Calculated properties

- diamond (carbon), aluminum-beryllium pair (Al_C–Be_C), charge +1, spin 1, about C3v symmetry, nucleus: C with 3 C at 1.50 to 1.52 Å and 1 Al at 1.96 Å, with the most spin, mean of 3 alike: HSE06 smallest-magnitude principal value of the ¹³C hyperfine tensor 17.1 MHz, intermediate-magnitude principal value of the ¹³C hyperfine tensor 17.8 MHz, ¹³C hyperfine principal value Azz (largest in magnitude) 74.8 MHz, part of the ¹³C hyperfine constant a_iso due to core-electron spin polarization -22.1 MHz
- 4H-silicon carbide, calcium-on-silicon substitution (Ca_Si), 4H polytype, charge 0, spin 1, on the quasi-cubic site of Si, about Cs symmetry, nucleus: C with 3 Si at 1.84 to 1.86 Å and 1 Ca at 2.24 Å, with the most spin, mean of 2 alike: HSE06 smallest-magnitude principal value of the ¹³C hyperfine tensor 2.26 MHz, intermediate-magnitude principal value of the ¹³C hyperfine tensor 2.39 MHz, ¹³C hyperfine principal value Azz (largest in magnitude) 87.9 MHz, part of the ¹³C hyperfine constant a_iso due to core-electron spin polarization -32.9 MHz
- hafnia (HfO2) (Pca21, No. 29), carbon-fluorine pair (C_O–F_O), charge +2, spin 1/2, on the O site with 3 Hf at a mean 2.10 Å and the O site with 3 Hf at a mean 2.10 Å, about C1 symmetry, nucleus: C with 1 O at 1.43 Å and 4 Hf at 2.17 to 2.85 Å, part of the defect and with the most spin: HSE06 (remark: the electron may be partly the host's own) smallest-magnitude principal value of the ¹³C hyperfine tensor -21.8 MHz, intermediate-magnitude principal value of the ¹³C hyperfine tensor -26.0 MHz, ¹³C hyperfine principal value Azz (largest in magnitude) 149 MHz, part of the ¹³C hyperfine constant a_iso due to core-electron spin polarization -64.3 MHz
- sapphire (aluminum oxide), carbon-magnesium pair (C_Al–Mg_Al), charge +1, spin 1/2, about C1 symmetry, nucleus: C with 3 O at 1.29 to 1.30 Å, part of the defect, 2.85 Å from the atom with the most spin: HSE06 smallest-magnitude principal value of the ¹³C hyperfine tensor -0.86 MHz, intermediate-magnitude principal value of the ¹³C hyperfine tensor -0.93 MHz, ¹³C hyperfine principal value Azz (largest in magnitude) 1.61 MHz, part of the ¹³C hyperfine constant a_iso due to core-electron spin polarization -0.07 MHz
- β-gallium(III) oxide, interstitial carbon (C_i), charge +1, spin 1/2, about C1 symmetry, nucleus: C with 2 O at 1.34 to 1.40 Å and 1 Ga at 1.89 Å, part of the defect and with the most spin: HSE06 (remark: this charge is never the stable one) smallest-magnitude principal value of the ¹³C hyperfine tensor 37.6 MHz, intermediate-magnitude principal value of the ¹³C hyperfine tensor 39.3 MHz, ¹³C hyperfine principal value Azz (largest in magnitude) 260 MHz, part of the ¹³C hyperfine constant a_iso due to core-electron spin polarization -84.8 MHz
- boron nitride (BN) (F-43m, No. 216), carbon-vacancy pair (C_N–V_B), charge 0, spin 1, about C3v symmetry, nucleus: C with 3 B at 1.56 Å, part of the defect, 2.78 Å from the atom with the most spin: HSE06 smallest-magnitude principal value of the ¹³C hyperfine tensor 2.74 MHz, intermediate-magnitude principal value of the ¹³C hyperfine tensor 2.74 MHz, ¹³C hyperfine principal value Azz (largest in magnitude) -9.78 MHz, part of the ¹³C hyperfine constant a_iso due to core-electron spin polarization 3.41 MHz